SrFeZr2N4 (Cmcm) / r2SCAN / average QTAIM charge of Sr 1.47 e / average QTAIM charge of Fe 1.10 e / average QTAIM charge of Zr 2.22 e / average QTAIM charge of N -1.75 e
Na2TiSi4O11 (I4/m) / r2SCAN / average QTAIM charge of Na 0.90 e / average QTAIM charge of Ti 2.41 e / average QTAIM charge of Si 3.34 e / average QTAIM charge of O -1.60 e
BaAgAuSb2 (P4/nmm) / r2SCAN+rVV10 / average QTAIM charge of Ba 1.34 e / average QTAIM charge of Ag -0.17 e / average QTAIM charge of Au -0.80 e / average QTAIM charge of Sb -0.18 e
Ta3NbC2As2 (P3m1) / r2SCAN / average QTAIM charge of Ta 1.62 e / average QTAIM charge of Nb 1.47 e / average QTAIM charge of C -1.97 e / average QTAIM charge of As -1.19 e
CsMo(SO4)2 (P-3) / r2SCAN+U / average QTAIM charge of Cs 0.93 e / average QTAIM charge of Mo 2.15 e / average QTAIM charge of S 4.10 e / average QTAIM charge of O -1.41 e
Na3SbO(PO4)2 (P2_12_12_1) / r2SCAN / average QTAIM charge of Na 0.90 e / average QTAIM charge of Sb 3.16 e / average QTAIM charge of P 3.86 e / average QTAIM charge of O -1.51 e
Ba3Y2ReO9 (P-3m1) / r2SCAN / average QTAIM charge of Ba 1.59 e / average QTAIM charge of Y 2.18 e / average QTAIM charge of Re 2.86 e / average QTAIM charge of O -1.33 e
Mn2FeSi (I4/mmm) / r2SCAN / average QTAIM charge of Mn 0.30 e / average QTAIM charge of Fe -0.24 e / average QTAIM charge of Si -0.36 e